Relaxed structures from a DFT study of these cases:
- cleavage on the (10-10) plane of Sc (P63/mmc)
- the (10-10) surface of Sc (P63/mmc); cut between atomic planes 1.92 Å apart

They can include metastable forms, forms that only their symmetry keeps from distorting, and reference structures, such as a clean host or a free molecule. Many lattices were held, and may come from another functional. Learned potentials proposed many of the starting structures, and made any amorphous part.

A slab (12 Sc atoms), relaxed in r2SCAN with the first 2 atoms held:
12
Lattice="3.3302 0 0 0 5.1854 0 0 0 30.8" pbc="T T F"
Sc 1.665 3.889 14.902
Sc 0 1.296 15.863
Sc 0 3.889 7.374
Sc 1.665 3.889 9.725
Sc 0 1.296 9.845
Sc 0 3.889 12.224
Sc 1.665 1.296 12.856
Sc 0 3.889 17.91
Sc 1.665 1.296 18.541
Sc 1.665 3.889 20.921
Sc 0 1.296 21.041
Sc 1.665 1.296 23.392

A slab (12 Sc atoms), relaxed in r2SCAN with the first 2 atoms held:
12
Lattice="3.3302 0 0 0 5.1854 0 0 0 28.8" pbc="T T F"
Sc 0 3.889 13.941
Sc 1.665 1.296 14.902
Sc 0 1.296 6.438
Sc 0 3.889 8.185
Sc 1.665 1.296 9.113
Sc 1.665 3.889 11.053
Sc 0 1.296 12.023
Sc 1.665 3.889 16.82
Sc 0 1.296 17.79
Sc 0 3.889 19.73
Sc 1.665 1.296 20.658
Sc 1.665 3.889 22.404

A slab (12 Sc atoms), relaxed in r2SCAN with the first 4 atoms held:
12
Lattice="3.3302 0 0 0 5.1854 0 0 0 27.9" pbc="T T F"
Sc 0.001 3.889 12.018
Sc 1.666 1.296 12.979
Sc 1.666 3.889 14.902
Sc 0.001 1.296 15.863
Sc 3.324 3.889 6.343
Sc 1.657 1.296 7.339
Sc 1.659 3.889 9.077
Sc 3.323 1.296 10.097
Sc 0.008 3.889 17.784
Sc 1.673 1.296 18.804
Sc 1.675 3.889 20.542
Sc 0.007 1.296 21.538
